When K2PbF4 in P21/c is calculated with HSE06, the calculated smallest valence-to-conduction band separation at the same k-point is 5.61 eV.